phosphorus solute at the Σ7 CSL symmetric tilt boundary (321)[-111] in fcc iridium, most favorable interstitial site, 1 solute per 0.83 nm² of boundary / r²SCAN (remark: this method missed its lab check) / solute binding energy relative to a substitutional site in bulk Ir, negative if bound: -1.91 eV